DFT results

At the ωB97M-V/SMD//B3LYP-D4 level, aqueous-phase silicon–oxygen bond scission by F⁻ in silicon oxynitride modeled as the Si(NH₂)₃-OSiH₃ cluster (3 extra explicit H2O, [etchant] = 1 M, associative pathway) (remark: this method missed its lab check) shows a ΔGRC relative to isolated reactants (T = 25 °C) of 35.7 kJ/mol, a ΔG_TS1 relative to the sum of the isolated reactants (Si–F bond making, T = 25 °C) of 52.6 kJ/mol, a ΔG of the adduct intermediate with respect to the separate reactants at 25 °C of 31.4 kJ/mol, a G_rel(TS2) at 25 °C (Si–O bond rupture, isolated reactants = 0) of 69.3 kJ/mol and a Gibbs free energy of the product complex relative to the separated reactants at 25 °C of 11.0 kJ/mol. According to LC-ωPBE-D3(BJ)/SMD//B3LYP-D4, Si–O bond cleavage in Si(OH)F₂-OSiH₃ (a cluster model of SiO₂) by F⁻ in aqueous solution (no further explicit waters, etchant at 1 mol/L, associative path) (remark: this method missed its lab check; with so few waters the separated reactants lie too high, so the etchant seems too reactive) has a ΔGRC relative to isolated reactants (T = 25 °C) of -57.0 kJ/mol, a Gibbs free energy of the first transition state (Si-F bond formation and H transfer) relative to the separated reactants at 25 °C of -24.9 kJ/mol, a ΔG of the adduct intermediate with respect to the separate reactants at 25 °C of -88.8 kJ/mol, a ΔG(TS2, Si–O cleavage + H transfer) vs. separated reactants at 25 °C of 9.4 kJ/mol and a Gibbs free energy of the product complex relative to the separated reactants at 25 °C of -42.8 kJ/mol. At the ωB97M-V/SMD//B3LYP-D4 level, the aqueous cleavage of the Si-C bond of Si(CH2SiH3)(OH)2-CH2SiH3 (a cluster model of SiC or SiCO) by F⁻ (3 further explicit waters, etchant at 1 mol/L, associative path) (remark: this method missed its lab check) shows a ΔGRC relative to isolated reactants (T = 25 °C) of 19.8 kJ/mol, a ΔG_TS1 relative to the sum of the isolated reactants (Si–F bond making, T = 25 °C) of 49.5 kJ/mol, a ΔG of the adduct intermediate with respect to the separate reactants at 25 °C of 48.8 kJ/mol, a ΔG_TS2 relative to the free reactants (Si-C breaking with H transfer, T = 25 °C) of 141.9 kJ/mol and a Gibbs free energy of the product complex relative to the separated reactants at 25 °C of -52.8 kJ/mol. At the PBE0-D3(BJ)/SMD//B3LYP-D4 level, the aqueous cleavage of the Ga-N bond of Ga(OH)2(H2O)-NHGa(OH)2(H2O) (a cluster model of GaN) by NH2OH (by its O) (explicit solvation by 3 further H2O, 1 mol dm⁻³ etchant, mechanism in which the metal first coordinates the new ligand) (remark: this method missed its lab check; includes the metal's uptake of water; the metal may hold too few waters; forms with a further bridge, which can be much lower, were left out) shows a ΔGRC relative to isolated reactants (T = 25 °C) of -23.6 kJ/mol, a ΔG_TS1 relative to the sum of the isolated reactants (Ga–O bond making, T = 25 °C) of 23.9 kJ/mol, a ΔG(INT) relative to isolated reactants (bond unbroken, new metal-bound group other than H₂O, T = 25 °C) of -9.6 kJ/mol, a G_rel(TS2) at 25 °C (Ga–N bond rupture, isolated reactants = 0) of 43.1 kJ/mol and a Gibbs free energy of the product complex relative to the separated reactants at 25 °C of -33.0 kJ/mol.